Computed values

## non-crystalline Si3N4 with 4.3 surface NH2 and 4.3 surface NH per square nanometer, reaction [C5H7O2]* + Mo(PhEt)2 → [C5H7O2]Mo(PhEt)* + PhEt (Mo(PhEt)2 = bis(ethylbenzene)molybdenum) at a full inhibitor layer of acetylacetone (enol) (bound by Hacac + NH2* → C5H7O2* + NH3; 3.4 per nm²), less one molecule per cell,, lateral cell area: 1.16 nm²
r2SCAN+rVV10 results
remark: not checked against measurements; from a constrained structure, not a true saddle; its edge-sharing tetrahedra may be unusually reactive; one patch of a glass that a learned potential made; the slab has a lower form; the top may be a constrained point on the way into the layer
ETS − E(separated reactants): 0.41 eV

## bare Cu(111) slab, reaction [CH3S]* + Ru(tmm)(CO)3 → [CH3S]Ru(tmm)(CO)2* + CO (Ru(tmm)(CO)3 = tricarbonyl(trimethylenemethane)ruthenium) at a full inhibitor layer of methanethiol (bound by MeSH → CH3S* + ½ H2; 6.1 per nm²), less one molecule per cell,, lateral cell area: 1.48 nm²
r2SCAN+rVV10 results
remark: not checked against measurements; an unconfirmed saddle
ETS − E(separated reactants): 0.83 eV
activation energy from the adsorbed state: 1.65 eV